Calculated properties

When the Ta2NbWC4 (110) surface (P4mm, #99) (4.4 Å film) is calculated with HSE (remark: doubtful: it includes the strain energy of another functional's geometry), the E_surf is 1.67 J/m².

When the MoCoNi2Si5 (100) surface (I-4m2, #119) (7.5 Å film) is calculated with PET-OMat-S (machine-learned potential), the E_surf is 1.62 J/m².

We ran r²SCAN+rVV10+SOC on the VW2 (001) surface (I4/mmm, #139) (13.9 Å film) and found that its E_surf is 4.85 J/m².

We ran rMS-RPBEl on the ordered PbSe0.75Te0.25 (100) surface (Imm2, #44) (15.5 Å film) (remark: doubtful: it includes the strain energy of another functional's geometry) and found that its E_surf is 0.04 J/m².

When the HgZn4Se2Te3 (11-20) surface (R3m, #160) (8.5 Å film) is calculated with HISS (remark: doubtful: it includes the strain energy of another functional's geometry), the E_surf is 0.22 J/m².

We ran MS-PBEl on the (11-20) surface of YLuO3 (R3c) (11.4 Å film) (remark: doubtful: it includes the strain energy of another functional's geometry) and found that its E_surf is 1.25 J/m².

We ran HSE on the MgZn3SSe3 (010) surface (Cm, #8) (6.0 Å film) and found that its E_surf is 0.41 J/m².

When the Pd2P (110) surface (Cmc21, #36) (7.9 Å film) is calculated with rev-vdW-DF2 (remark: doubtful: it includes the strain energy of another functional's geometry), the E_surf is 1.35 J/m².

We ran r²SCAN+D3(BJ) on the In2Ga2BAs5 (100) surface (I-4m2, #119) (7.9 Å film) and found that its E_surf is 0.71 J/m².

When the HgZn2Te3 (11-20) surface (P3m1, #156) (4.4 Å film) is calculated with LDA (remark: doubtful: it includes the strain energy of another functional's geometry), the E_surf is 0.34 J/m².

We ran HSE on the Ag2CuAl2 (11-20) surface (R3m, #160) (7.1 Å film) (remark: doubtful: it includes the strain energy of another functional's geometry) and found that its E_surf is 0.99 J/m².

We ran HISS on the FePt3Ga (100) surface (C2/c, #15) (4.4 Å film) (remark: doubtful: it includes the strain energy of another functional's geometry) and found that its E_surf is 1.50 J/m².

We ran GGA-PBEsol on the (110) surface of Ca2YZn3 (P4/mmm) (10.1 Å film) and found that its E_surf is 0.88 J/m².

We ran MS-PBEl on the CrPt5 (010) surface (Cmmm, #65) (17.5 Å film) (remark: doubtful: it includes the strain energy of another functional's geometry) and found that its E_surf is 1.86 J/m².

We ran BLYP on the (11-20) surface of Li6AsSb (P-6m2) (4.5 Å film) (remark: doubtful: it includes the strain energy of another functional's geometry) and found that its E_surf is 0.42 J/m².

We ran r²SCAN+SOC on the MgRh4Ge6 (001) surface (I-42m, #121) (9.0 Å film) (remark: doubtful: it includes the strain energy of another functional's geometry) and found that its E_surf is 1.37 J/m².

When the HgZnSSe (110) surface (P2221, #17) (16.3 Å film) is calculated with GGA-PBEsol, the E_surf is 0.27 J/m².

When the PdNi5 (10-10) surface (P-3m1, #164) (11.0 Å film) is calculated with MACE-MPA-0 (machine-learned potential), the E_surf is 2.23 J/m².

We ran GGA-PBEsol on the TaMo2B2 (100) surface (P4/mbm, #127) (12.1 Å film) and found that its E_surf is 3.26 J/m².

When the ZrRuPdGa (100) surface (I-4m2, #119) (6.3 Å film) is calculated with HSEsol (remark: doubtful: it includes the strain energy of another functional's geometry), the E_surf is 2.26 J/m².

We ran r²SCAN on the ZrIrAs (100) surface (Imm2, #44) (8.3 Å film) and found that its E_surf is 1.77 J/m².

We ran r²SCAN on the Y3Ir2AgIn3 (10-10) surface (P-62m, #189) (13.1 Å film) and found that its E_surf is 1.32 J/m².

We ran GGA-PBEsol on the HfB (001) surface (Cmcm, #63) (8.0 Å film) and found that its E_surf is 2.96 J/m².

We ran r²SCAN on the PtPdIn (010) surface (C2/m, #12) (8.2 Å film) and found that its E_surf is 1.45 J/m².

When the Fe2Al (001) surface (I41/amd, #141) (5.6 Å film) is calculated with LDA (remark: doubtful: it includes the strain energy of another functional's geometry), the E_surf is 2.15 J/m².

When the USb (001) surface (Fm-3m, #225) (9.1 Å film) is calculated with r²SCAN, the E_surf is 0.80 J/m².

When the Y2Rh2Zn (100) surface (Immm, #71) (10.2 Å film) is calculated with r²SCAN+D3(BJ), the E_surf is 1.73 J/m².

When the FeCu2Al4 (101) surface (I4/mmm, #139) (3.8 Å film) is calculated with EAM (force field), the E_surf is 1.25 J/m².

When the Ti5Co4Cu (101) surface (P4/mmm, #123) (11.5 Å film) is calculated with r²SCAN+rVV10 (remark: doubtful), the E_surf is 2.84 J/m².

We ran r²SCAN+rVV10 on the YAuAgIn (110) surface (F-43m, #216) (4.9 Å film) and found that its E_surf is 1.23 J/m².

When the (110) surface of Ag3Cu7 (P4mm) (5.8 Å film) is calculated with LDA (remark: doubtful: it includes the strain energy of another functional's geometry), the E_surf is 1.61 J/m².

We ran r²SCAN+rVV10 on the CrCu8 (100) surface (I4/mmm, #139) (7.6 Å film) and found that its E_surf is 2.12 J/m².